{"formula": "ordered W₀.₅Mo₀.₅Se₂", "sg": "Pmma", "case": "+1% biaxial strain in the (001) plane, other dimensions held", "xc": "r2SCAN+D3(BJ)", "ΔE vs. the undeformed cell [meV per atom]": 1.658, "average in-plane stress (tensile positive) [GPa]": 1.245}
{"formula": "Ge₂NbSi₆Ti₂Zr", "sg": "C222", "case": "+0.8% biaxial strain in the (010) plane", "xc": "PET-OMat-S (machine-learned potential)", "ΔE vs. the undeformed cell [meV per atom]": 1.699, "average in-plane stress (tensile positive) [GPa]": 2.136}
{"formula": "Cu₅Ni", "sg": "C2/m", "case": "+1% biaxial strain in the (001) plane", "xc": "PET-OMAD-S (machine-learned potential)", "ΔE vs. the undeformed cell [meV per atom]": 2.060, "average in-plane stress (tensile positive) [GPa]": 2.902}
{"formula": "TiO2", "sg": "P3121", "case": "-1.5% uniaxial strain along [0001]", "xc": "GFN1-xTB (tight binding)", "ΔE vs. the undeformed cell [meV per atom]": 0.530, "axial stress under uniaxial loading (tensile positive) [GPa]": -0.639}
{"formula": "AuCuSn2", "sg": "Pmma", "case": "-1.5% uniaxial strain along [010]", "xc": "SevenNet-0 (machine-learned potential)", "ΔE vs. the undeformed cell [meV per atom]": 0.439, "axial stress under uniaxial loading (tensile positive) [GPa]": -0.441}
{"formula": "InN₄Sc₂Y", "sg": "I-4m2", "case": "-1% biaxial strain in the (001) plane", "xc": "MACE-MPA-0+D3(BJ) (machine-learned potential)", "ΔE vs. the undeformed cell [meV per atom]": 3.073, "average in-plane stress (tensile positive) [GPa]": -4.052}
{"formula": "Ba₃O₉Ti₂Zr", "sg": "Pmm2", "case": "+1% uniaxial strain along [001]", "xc": "MACE-MPA-0 (machine-learned potential)", "ΔE vs. the undeformed cell [meV per atom]": 0.488, "axial stress under uniaxial loading (tensile positive) [GPa]": 1.079}
{"formula": "CoNiO₂", "sg": "P2/m", "case": "+2.4% biaxial strain in the (100) plane", "xc": "rigid-ion Morse (force field)", "remark": "doubtful", "ΔE vs. the undeformed cell [meV per atom]": 11.38, "average in-plane stress (tensile positive) [GPa]": 7.851}